{"formula": "Y₂O₂Te", "sg": "I4/mmm, #139", "xc": "r2SCAN meta-GGA", "cell volume per atom [Å³/atom]": 19.2}
{"formula": "CuZn₂", "sg": "P3̄m1, #164", "xc": "r2SCAN+rVV10", "G-modulus [GPa]": 36, "elastic modulus [GPa]": 99}